DFT results

Task: estimate the rev-vdW-DF2 result for one arsenic atom incorporated on the scandium sublattice of Al₃Sc at 0.2 Å below the Al/Sc-terminated (111) face (As moves off-site on relaxation).
Answer: vertical position of As above the clean surface's outermost atoms 0.22 Å, As displacement from the ideal lattice site 0.89 Å, As–Al nearest-neighbour distance 2.52 Å, Bader charge of the arsenic atom -1.49 e and maximal displacement magnitude among host atoms 0.26 Å

Task: estimate the rev-vdW-DF2 result for one arsenic atom incorporated on the ruthenium sublattice of RuAl at 2.1 Å below the Al/Ru-terminated (110) face.
Answer: vertical position of As above the clean surface's outermost atoms -1.83 Å, As displacement from the ideal lattice site 0.32 Å, As–Ru nearest-neighbour distance 2.52 Å, As–Al nearest-neighbour distance 2.66 Å, Bader charge of the arsenic atom -0.62 e and maximal displacement magnitude among host atoms 0.51 Å

Q: What does rev-vdW-DF2 give for As in place of one Cu atom 2.5 Å below the Cu(110) surface?
A: The vertical position of As above the clean surface's outermost atoms is -2.49 Å, the As displacement from the ideal lattice site is 0.02 Å, the As–Cu nearest-neighbour distance is 2.56 Å, the Bader charge of the arsenic atom is -0.22 e and the maximal displacement magnitude among host atoms is 0.09 Å.

Q: What does rev-vdW-DF2 give for As in place of one Rh atom in the top plane of the Rh(111) surface?
A: The vertical position of As above the clean surface's outermost atoms is 0.01 Å, the As displacement from the ideal lattice site is 0.01 Å, the As–Rh nearest-neighbour distance is 2.67 Å, the Bader charge of the arsenic atom is 0.07 e and the maximal displacement magnitude among host atoms is 0.02 Å.

Task: estimate the rev-vdW-DF2 result for substitutional As on the Si site 4.5 Å below the Mo/Si-terminated (110) surface of tetragonal MoSi₂.
Answer: vertical position of As above the clean surface's outermost atoms -4.53 Å, As displacement from the ideal lattice site 0.01 Å, As–Mo nearest-neighbour distance 2.59 Å, As–Si nearest-neighbour distance 2.66 Å, Bader charge of the arsenic atom -0.44 e and maximal displacement magnitude among host atoms 0.08 Å

Task: estimate the rev-vdW-DF2 result for As in place of one Si atom 4.4 Å below the Co/Si-terminated CoSi(100) surface.
Answer: vertical position of As above the clean surface's outermost atoms -4.38 Å, As displacement from the ideal lattice site 0.01 Å, As–Co nearest-neighbour distance 2.33 Å, As–Si nearest-neighbour distance 2.78 Å, Bader charge of the arsenic atom -0.09 e and maximal displacement magnitude among host atoms 0.07 Å

Task: estimate the rev-vdW-DF2 result for As-substituted Ti₅Si₃(0001) (one Si replaced in the terminating Si/Ti plane).
Answer: vertical position of As above the clean surface's outermost atoms 0.13 Å, As displacement from the ideal lattice site 0.13 Å, As–Ti nearest-neighbour distance 2.55 Å, Bader charge of the arsenic atom -1.36 e and maximal displacement magnitude among host atoms 0.13 Å

Q: What does rev-vdW-DF2 give for a single As_Si defect 1.9 Å beneath the Si-terminated PtSi(011) surface (unit cell with b < a < c) (remark: metastable, as the impurity lies lower away from the site)?
A: The vertical position of As above the clean surface's outermost atoms is -1.85 Å, the As displacement from the ideal lattice site is 0.06 Å, the As–Pt nearest-neighbour distance is 2.51 Å, the As–Si nearest-neighbour distance is 2.86 Å, the Bader charge of the arsenic atom is 0.25 e and the maximal displacement magnitude among host atoms is 0.15 Å.

Q: What does rev-vdW-DF2 give for a substitutional arsenic impurity on a host site 0.8 Å below the stepped (101̄5) face of ruthenium?
A: The vertical position of As above the clean surface's outermost atoms is -0.60 Å, the As displacement from the ideal lattice site is 0.26 Å, the As–Ru nearest-neighbour distance is 2.63 Å, the Bader charge of the arsenic atom is -0.10 e and the maximal displacement magnitude among host atoms is 0.07 Å.

Q: What does rev-vdW-DF2 give for substitutional As (Si site, 1.4 Å deep) in Si-terminated RhSi(011) (MnP prototype) (unit cell with b < a < c)?
A: The vertical position of As above the clean surface's outermost atoms is -1.35 Å, the As displacement from the ideal lattice site is 0.12 Å, the As–Rh nearest-neighbour distance is 2.44 Å, the As–Si nearest-neighbour distance is 2.59 Å, the Bader charge of the arsenic atom is 0.06 e and the maximal displacement magnitude among host atoms is 0.20 Å.

Task: estimate the rev-vdW-DF2 result for As_Al in CuAl₂(001) (θ phase, Al termination, depth 2.3 Å) (remark: metastable, as the impurity lies lower away from the site).
Answer: vertical position of As above the clean surface's outermost atoms -2.20 Å, As displacement from the ideal lattice site 0.09 Å, As–Cu nearest-neighbour distance 2.60 Å, As–Al nearest-neighbour distance 2.63 Å, Bader charge of the arsenic atom -0.86 e and maximal displacement magnitude among host atoms 0.21 Å

Task: estimate the rev-vdW-DF2 result for the As_Mo defect 0.6 Å beneath the Si-terminated (110) surface of Mo₃Si (As moves off-site on relaxation).
Answer: vertical position of As above the clean surface's outermost atoms 0.70 Å, As displacement from the ideal lattice site 2.29 Å, As–Si nearest-neighbour distance 2.48 Å, As–Mo nearest-neighbour distance 2.69 Å, Bader charge of the arsenic atom -0.38 e and maximal displacement magnitude among host atoms 0.09 Å

Task: estimate the rev-vdW-DF2 result for a single As-for-Si substitution 5.0 Å under the mixed Si–Ti termination of TiSi(210) (axes b < c < a).
Answer: vertical position of As above the clean surface's outermost atoms -4.98 Å, As displacement from the ideal lattice site 0.06 Å, As–Si nearest-neighbour distance 2.51 Å, As–Ti nearest-neighbour distance 2.54 Å, Bader charge of the arsenic atom -1.33 e and maximal displacement magnitude among host atoms 0.09 Å

Task: estimate the rev-vdW-DF2 result for a single As-for-Ni substitution 5.0 Å under the mixed Ni–Si termination of NiSi(010) (unit cell with b < a < c).
Answer: vertical position of As above the clean surface's outermost atoms -4.88 Å, As displacement from the ideal lattice site 0.21 Å, As–Si nearest-neighbour distance 2.44 Å, As–Ni nearest-neighbour distance 2.58 Å, Bader charge of the arsenic atom -0.51 e and maximal displacement magnitude among host atoms 0.37 Å

Q: What does rev-vdW-DF2 give for As in place of one Mo atom in the top plane of the Mo(100) surface (remark: run without spin, though it may be magnetic; metastable, as the impurity lies lower away from the site)?
A: The vertical position of As above the clean surface's outermost atoms is 0.02 Å, the As displacement from the ideal lattice site is 0.19 Å, the As–Mo nearest-neighbour distance is 2.68 Å, the Bader charge of the arsenic atom is -0.66 e and the maximal displacement magnitude among host atoms is 0.26 Å.

Task: estimate the rev-vdW-DF2 result for substitutional As at a site 2.4 Å below the Al(111) surface.
Answer: vertical position of As above the clean surface's outermost atoms -2.41 Å, As displacement from the ideal lattice site 0.02 Å, As–Al nearest-neighbour distance 2.85 Å, Bader charge of the arsenic atom -1.30 e and maximal displacement magnitude among host atoms 0.05 Å